DFT results

Calculations on a neutral N interstitial in MoCo8 (I4/mmm) (27-atom cell, Co-rich) with r²SCAN yield a defect formation energy of -0.1 eV. Calculations on a neutral vacancy on the gallium sublattice (2-fold site) in tetragonal Ga3Cr (P42/mnm, #136) (32-atom cell, Ga-rich) with WC (remark: doubtful: it includes the strain energy of another functional's geometry) yield a defect formation energy of 2.4 eV. With HSE, we obtain for a neutral vacancy on the titanium sublattice in orthorhombic TiZr2SiO8 (Cmm2, #35) (48-atom cell, from the pure elements) a defect formation energy of 15.4 eV. With r²SCAN, we obtain for a neutral hydrogen interstitial in rhombohedral NiSrSi2 (R3m, #160) (32-atom cell, from the pure elements) a defect formation energy of -0.3 eV. Calculations on a neutral O vacancy (site 5 of 10) in NbSeO5 (P1) (28-atom cell, from the pure elements) with GGA-PBEsol yield a defect formation energy of 0.2 eV. Calculations on a neutral In interstitial in In7Te (Fm-3m) (32-atom cell, Te-rich) with HSE (remark: doubtful: it includes the strain energy of another functional's geometry) yield a defect formation energy of 0.9 eV. With r²SCAN, we obtain for a neutral vacancy on the nickel sublattice (8-fold site) in orthorhombic Ni3TiSi4 (Pmc21, #26) (32-atom cell, from the pure elements) a defect formation energy of 1.8 eV. Calculations on a neutral vacancy on the nickel sublattice in tetragonal NiV (P4/nmm, #129) (32-atom cell, Ni-rich) with MS-PBEl (remark: doubtful: it includes the strain energy of another functional's geometry) yield a defect formation energy of 1.9 eV. With rVV10, we obtain for a neutral vacancy on the selenium sublattice (site 3 of 5) in monoclinic SnHf4Se10 (C2/m, #12) (30-atom cell, from the pure elements) a defect formation energy of 2.3 eV. With GGA-PBEsol, we obtain for a neutral N vacancy in HfN (P63/mmc) (36-atom cell, N-rich) a defect formation energy of 3.8 eV. With r2SCAN+D4, we obtain for a neutral vacancy on the arsenic sublattice (site 3 of 3) in orthorhombic Al7P2As5 (Imm2, #44) (28-atom cell, from the pure elements) a defect formation energy of 4.5 eV. With r2SCAN+rVV10, we obtain for a neutral O interstitial in Y2Ni2O7 (Fd-3m) (44-atom cell, from the pure elements) a defect formation energy of 2.0 eV.